1. manganese rhenium gallium silicide MnReGa2Si2 (space group Imma, #74): r2SCAN+rVV10 (remark: doubtful: it includes the strain energy of another functional's geometry) formation energy -0.24 eV per atom